DFT results

1. atomic H adsorbed on Al-terminated Al3Ti(110) precovered with 12.1 C per nm², 1.4 nm² cell: rev-vdW-DF2 (remark: the surface itself rearranges; the layer rearranges into a lower form than its reference; the layer has a lower arrangement that the search missed; the search may have missed a lower arrangement of the layer; may include a further rebuilding of the surface) highest harmonic wavenumber of the adsorbate 1375 cm-1
2. Al(CH3)3Cl on Al-terminated Al3Ta(110) with 8.6 C atoms per nm² preadsorbed, slab cell with a surface area of 1.4 nm²: rev-vdW-DF2 (remark: the surface itself rearranges; the layer rearranges into a lower form than its reference; the layer has a lower arrangement that the search missed; may include a further rebuilding of the surface) highest harmonic wavenumber of the adsorbate 3085 cm-1